| formula | symmetry | system | functional | remark | result | experiment |
|---|---|---|---|---|---|---|
| tetragonal IrPdZnSn (100) | I-4m2, #119 | 12.4 Å film | DFT-PBEsol | - | average DOS within approximately ±0.2 eV of the Fermi level 0.390 states/eV per atom | - |
| tetragonal cadmium(II) selenide (001) | P4_2/mnm, #136 | 8.6 Å film | DFT-r2SCAN | - | ionization energy 6.1 eV | CdSe (wurtzite, P63mc): ionisation energy 6.5 eV |
| tetragonal CeCoGe3 (100) | I4mm, #107 | 4.3 Å film | DFT-HSE06 | - | average DOS within approximately ±0.2 eV of the Fermi level 0.610 states/eV per atom | - |
| monoclinic Pt2GaSi (001) | P2_1/m, #11 | 18.7 Å film | DFT-HSE06 | doubtful: it includes the strain energy of another functional's geometry | surface energy γ 1.4 J m-2 | - |
| trigonal TlGeVCl6 | P312, #149 | Va_Cl⁰ defect, 27-atom cell | WC | - | theoretical energy gap between occupied and unoccupied states 0.056 eV | - |
| Ti5MoCu2 | I4/mmm | - | DFT-r2SCAN | - | cell length a 4.462 Å; c-axis length 12.29 Å | - |
| orthorhombic YAgSeTe | Cmm2, #35 | Te_Se⁰ defect, 32-atom cell, from the pure elements | PET-OMat-S+D3(BJ) (machine-learned potential) | - | defect formation enthalpy ΔHf 0.7 eV | - |
| trigonal Hf2CN4 | P-3m1, #164 | Bi_Hf defect, 1 in 8 | DFT-HSE06 | - | theoretical largest eigenvalue gap in the neighborhood of the Fermi level 2.231 eV; theoretical energy gap between occupied and unoccupied states 0.496 eV; net spin magnetic moment per cell 1 μB; largest on-site spin moment 0.172 μB | - |
| monoclinic Hg3PI3 | Pm, #6 | Zn_Hg defect (2-fold site), 1 in 12 | B3PW91 | - | theoretical largest eigenvalue gap in the neighborhood of the Fermi level 2.030 eV; theoretical energy gap between occupied and unoccupied states 2.030 eV | - |
| tetragonal MgIrGe | P4/nmm, #129 | Cu_Ir defect, 1 in 8 | DFT (LDA) | - | average DOS within approximately ±0.4 eV of the Fermi level 0.434 states/eV per atom | - |
| orthorhombic ordered PbS0.4Se0.6 (001) | Immm, #71 | 10.6 Å film | HSEsol | - | theoretical Eg^dir 0.352 eV | - |
| trigonal MoMnGaN | P-3m1, #164 | - | HSE12 | - | largest on-site spin moment 3.231 μB | - |